Q: What does HSE06+SOC give for AgCu2SbS4 (space group I-42m)?
A: The electron effective mass along the lightest direction is 0.13 m_0, the maximum electron effective mass m*$_{e}$,max over all directions is 0.18 m_0, the n-type DOS effective mass is 0.15 m_0, the effective density of states in the conduction band at 300 K is 1.4e+18 cm^-3, the effective mass (holes) is 0.55 m_0 and the hole effective mass along the lightest direction is 0.40 m_0.

Q: What does hybrid DFT (HSE06) give for Ca$_{2}$MnGaO$_{5}$ (space group Ima2, No. 46)?
A: The electron effective mass along the lightest direction is 0.24 m_0, the n-type DOS effective mass is 0.84 m_0, the effective density of states in the conduction band at 300 K is 1.9e+19 cm^-3, the effective mass (holes) is 1.0 m_0, the hole effective mass along the lightest direction is 0.42 m_0 and the maximum hole effective mass over all directions is 3.4 m_0.

Task: estimate the HSE06+SOC result for CuGeAsS (space group R3m, No. 160).
Answer: electron effective mass along the lightest direction 0.079 m_0, maximum electron effective mass m*$_{e}$,max over all directions 0.18 m_0, n-type DOS effective mass 0.098 m_0, effective density of states in the conduction band at 300 K 7.7e+17 cm^-3, effective mass (holes) 0.46 m_0 and hole effective mass along the lightest direction 0.36 m_0

Q: What does hybrid DFT (HSE06) give for Ba$_{3}$RuO$_{6}$ (space group C2/m, No. 12)?
A: The electron effective mass along the lightest direction is 1.7 m_0, the maximum electron effective mass m*$_{e}$,max over all directions is 14 m_0, the n-type DOS effective mass is 5.6 m_0, the effective density of states in the conduction band at 300 K is 3.3e+20 cm^-3, the effective mass (holes) is 6.1 m_0 and the hole effective mass along the lightest direction is 3.8 m_0.